DFT results

formula, symmetry, functional, net magnetic moment [μB per atom]
MgPd5Te, "P4/mmm, #123", r2SCAN meta-GGA, 0.00
Mg2ZnTe3, "Cc, #9", r2SCAN+rVV10, 0.00
MnAl31, "Pm-3m, #221", r2SCAN meta-GGA, 0.10
anti-CdI2-type dititanium oxide, -, r2SCAN+rVV10, 0.00
CsPbPS4, "Pnma, #62", r2SCAN meta-GGA, 0.00
AgAuTeS3, "P21/m, #11", r2SCAN meta-GGA, 0.00
NaMn2N3, "Cmc21, #36", r2SCAN meta-GGA, 0.00
Sn7TeI12, "R-3, #148", r2SCAN+rVV10, 0.00